Simulation summary

1. isolated slab with 8 metal-atom layers built from bulk ferroelectric Pca21 ZrO2 in the (110) orientation, polar c axis, 1 × (3 O → 2 N) per 37 Å² cell on each surface: HSE06 on r2SCAN+rVV10 geometries (remark: this method missed its lab check; the k-mesh can miss a band edge) ionisation energy from the bulk band edge (mean of both faces) 6.58 eV
2. isolated slab with 8 metal-atom layers built from bulk P42/nmc Hf0.5Zr0.5O2 in the (112) orientation, indexed using lattice parameters 3.6, 3.6 and 5.2 Å, Hf planes alternating with Zr planes, 1 additional peroxidic O per 37 Å² on each of the two surfaces: HSE06 on r2SCAN+rVV10 geometries (remark: not checked against measurements; the k-mesh can miss a band edge) average ionization potential of the two surfaces 7.65 eV, Eea averaged over the two sides 2.31 eV, theoretical VBM–CBM gap (counting any surface states) 5.3 eV
3. (111) slab in vacuum with 8 cation layers cleaved from bulk cubic HfO2 (space group P-43m), unpassivated, symmetry enforced: r2SCAN+rVV10 (remark: the same calculation in HSE06 missed its lab check; keeps its phase only while its symmetry is held; the k-mesh can miss a band edge) bulk-referenced ionization potential on the side with the higher vacuum level 7.71 eV, IP (bulk VBM, lower-vacuum-level side) 7.66 eV